| Crystal | Symmetry | Case | Functional | Remark | Result |
|---|---|---|---|---|---|
| Ag1 Mg1 O4 V1 | Pnma | nickel on the magnesium site | r2SCAN with HSE06 band edges | - | number of unpaired spins in charge state -2 2 |
| Ba1 Ca1 F7 Ga1 | P2/c | positive charge carriers (holes) | r2SCAN with spin–orbit coupling | The holes are so heavy that they may hop rather than move in bands, which the calculation assumes | Seebeck coefficient S at room temperature and doping concentration 1e+18 cm⁻³ 743 μV/K; Seebeck coefficient S at room temperature and doping concentration 1e+19 cm⁻³ 544 μV/K; Seebeck coefficient S at room temperature and doping concentration 1e+20 cm⁻³ 345 μV/K; Seebeck coefficient S at room temperature and doping concentration 1e+21 cm⁻³ 141 μV/K |
| KNa3Cu2P2 | Pm | - | r2SCAN shifted to the HSE06 gap | - | α at 589 nm (direct transitions only) 11 per μm |
| Fe2 Mn1 | Immm | - | r2SCAN with spin–orbit coupling | - | magnetic anisotropy constant K 0.69 MJ/m³; magnetic anisotropy energy (MAE) 0.054 meV per magnetic atom |
| C10H9BrN2O3 | P-1 | - | r2SCAN+rVV10 shifted to the HSE06 gap | - | Abbe number 5.4 |
| ordered Bi2Te1.5Se1.5 | R3m | positive charge carriers (holes) | HSE06 with spin–orbit coupling | - | Seebeck coefficient S at room temperature and doping concentration 1e+20 cm⁻³ 115 μV/K; Seebeck coefficient S at room temperature and doping concentration 1e+21 cm⁻³ 20 μV/K |
| In2 S7 Sn3 | P21/m | positive charge carriers (holes) | r2SCAN with spin–orbit coupling | The undoped crystal's own electrons and holes change the coefficient by 10 μV/K or more up to 10¹⁸ per cm³ at 600 K and up to 10¹⁹ at 900 K, and the second set's often at heavier doping and lower temperature too. Those values hang on the gap, and on giving electrons and holes the same relaxation time. r2SCAN usually makes a gap too narrow. HSE06 gives these bands a gap of 1.02 eV | Seebeck coefficient S at T = 600 K and doping concentration 1e+21 cm⁻³ 63 μV/K |
| Mn3Al9Si | P63/mmc | neutral Si vacancy, Si-rich | r²SCAN | ends as Al on Si's site, 4.3 Å from a vacancy of Al | change in net magnetic moment 0.3 μ_B |